Calculated properties

r2SCAN run on a-InGaZnO4 (cooling rate 270 K/ps), In atom (neighbours O at 2.04, 2.06, 2.08 and 2.14 Å; nearest metal Ga at 2.87 Å; 2.43 Å from the defect) at an O vacancy (charge +2; the missing O was bonded to 2 In and 1 Ga; nearest metals Ga at 1.9 Å, In at 2.4 Å, In at 2.6 Å, Ga at 3.5 Å and Ga at 3.5 Å) (remark: such values missed their lab check, which had only other elements; a learned potential made the glass) finished: quadrupole coupling C_Q of ¹¹⁵In = 282 MHz, field-gradient asymmetry η = 0.62